First-principles data

Mn3Sn (Pm-3m) / LDA / gain of the unstrained order over the lowest collinear one: 59.7 meV per magnetic atom